Calculated properties

## interstitial oxygen near the interface of SiO2 on Si3N4, 1.4 Å into the amorphous Si3N4 from interface 2, bonded to 2 Si at charge +2, bonded to 2 Si at charge -2
TASK results
remark: one site in one model; shallow levels aren't counted; includes a wider rearrangement of the stack; its depth differs with its charge
stable charge with the Fermi level at the VBM of amorphous Si3N4: 1 e
stable charge with the Fermi level at the CBM of amorphous Si3N4: -2 e